Computed values

Sc16Cu32Ga15As in Im-3m, No. 229
functional: DFT-PBEsol
mass density: 7.09 g cm⁻³
decomposition energy (negative if stable): 30 meV per atom
D(EF): 0.34 per eV per atom

Pb5V3O12F(0001) slab in P63/m, No. 176
functional: RPBE
remark: relaxed again to a volume 11% larger than its try's
energy of adsorption of NH3 (GGA-RPBE): -0.37 eV

TiCoAs in Pnma, No. 62
functional: DFT-r2SCAN
magnetic moment: 0.00 μB/atom

Li2MgIr in P-43m, No. 215
functional: DFT-r2SCAN
bulk modulus K: 66 GPa

Zr7Ta8ReC16 in P-1, No. 2
functional: DFT-PBEsol
formation energy: -0.74 eV atom⁻¹

Rb2Te5 in C2/m, No. 12
functional: r2SCAN+rVV10
cell volume per atom: 39.1 Å³/atom

LiSr2Ga7(112) slab in P-4m2, No. 115
functional: DFT-r2SCAN
remark: on (112), next to Li and Sr
activation barrier Ea for H2(ads) dissociation calculated with the r2SCAN functional: 0.43 eV
dissociative adsorption barrier of gas-phase H2 (r2SCAN): 0.336 eV
ETS for H2 dissociation in r2SCAN: 0.34 eV

La2Pd2O7 in Fd-3m, (211) surface
functional: r2SCAN+rVV10
workfunction: 4.99 eV